First-principles data

DFT-LDA predicts that a 5-layer stack of WSe2 in AbA BcB AbA BcB CbC stacking (sites lettered from the bottom, anions in capitals) (remark: not checked against measurements) has a change in average atomic-site electrostatic potential from layer 1 to layer 2 (numbered from the bottom up) of -49.5 mV, a change in average atomic-site electrostatic potential from layer 2 to layer 3 (numbered from the bottom up) of 60.5 mV, a change in average atomic-site electrostatic potential from layer 3 to layer 4 (numbered from the bottom up) of -62.0 mV and a change in average atomic-site electrostatic potential from layer 4 to layer 5 (numbered from the bottom up) of -14.4 mV. DD-PBE0 on HSE06 geometries gives B on Si's site next to interstitial H in alpha-quartz SiO2 (P3221) (charge +1, spin 1/2, about C1 symmetry, nucleus: Si with 4 O at 1.59 to 1.71 Å, 1.71 Å from the atom with the most spin) (remark: HSE06, which gave the structure, may spread the hole too far; the isotropic part lacks core polarization) a ²⁹Si isotropic hyperfine coupling constant of 23.1 MHz and a b(²⁹Si) (A∥ = a + 2b) of -0.50 MHz. optB88-vdW//rev-vdW-DF2 predicts that the reaction CH* → C* + H* on Si-terminated TiSi(210) (axes b < c < a) (remark: not checked against measurements; the surface itself rearranges) has a reaction energy with each species adsorbed separately of 0.70 eV. r2SCAN+rVV10 predicts that scandium-doped ZrO$_{2}$ in the polar Pca2_1 phase, Sc on 6.25% of cation sites with compensating V_O on 1.56% of O sites ((111) film at -3% biaxial strain, one quasi-random Zr30Sc2O63 cell, single domain, axis 1 the long one and 3 along the polarization as counted from fluorite) (remark: not checked against measurements) has a C44 of 83 GPa, a C55 of 90 GPa and a C66 of 124 GPa.